cubic Po₃TeY₄ (space group Pm3̄m) by PET-MAD-S 1.6 (machine-learned potential) → elastic constant C11 127.5 GPa, elastic constant C12 15.31 GPa, elastic constant C44 -1.87 GPa